First-principles data

The mean spectrum of 8 random O atoms in reduced-density amorphous InGaZnO$_4$ (ρ = 5.53 g cm⁻³) (defect-free, quenched sample 1, 1 eV broadening, energy scale calibrated to ZnO's measured peak) was studied in r2SCAN with a full core hole (remark: not checked against measurements; a learned potential made the glass), where its height of the only peak in the O K-edge absorption cross-section equals 0.92 Mb.
An O atom (bonded to 2 In, 1 Ga and 1 Zn; to 1 In, 1 Ga and 1 Zn without the defect; 2.64 Å from the defect) at interstitial H (charge -1; as H on metal; nearest metals Zn at 1.7 Å, In at 1.9 Å, Ga at 2.4 Å, Zn at 3.2 Å and In at 3.3 Å) in amorphous 3:1:2 indium-gallium-zinc oxide was studied in LAK on r2SCAN geometries (remark: such values missed their lab check; a learned potential made the glass; usually not the lowest form at this charge), where its NQCC C_Q for ¹⁷O equals 2.25 MHz.